{"compound": "Ru5Ta", "space_group": "Cmmm, no. 65", "method": "HSE12s", "volume [Å³ per atom]": 13.9}
{"compound": "MoLuO4F", "space_group": "P-1, no. 2", "method": "r2SCAN", "lowest optical-branch frequency at the BZ center (negative for an imaginary mode) [cm^-1]": 66.28}
{"compound": "Zn4PbSSe4", "space_group": "I-4m2, no. 119", "method": "r²SCAN+rVV10", "ΔHf [eV atom⁻¹]": -0.73}
{"compound": "TiCdLiNaO4", "space_group": "I-4, no. 82", "system": "(001)-plane biaxial strain: +3%, cell clamped out of plane", "method": "HSE06+BSE", "binding energy of the lowest Q = 0 exciton [eV]": 0.763, "lowest dipole-allowed exciton energy [eV]": 4.281, "refractive index n at 589 nm with electron-hole interaction": 1.986}
{"compound": "ZnSc2O", "space_group": "R3m", "method": "MACE-MPA-0 (machine-learned potential)", "remark": "without LO-TO splitting", "highest Γ-point phonon frequency [cm^-1]": 371}
{"compound": "La3Si2N3O4", "space_group": "I-4m2, no. 119", "method": "vdW-DF3-opt2", "calculated lowest direct bandgap [eV]": 1.752}
{"compound": "pyrite-type PtP2", "space_group": "Pa-3, no. 205", "method": "PET-OMAD-S (machine-learned potential)", "remark": "without LO-TO splitting", "highest Γ-point phonon frequency [cm^-1]": 488}
{"compound": "Ga2Al2As3Sb", "space_group": "C2", "system": "-2% biaxial strain in the (001) plane", "method": "GFN1-xTB (tight binding)", "volume [Å³ per atom]": 23.4}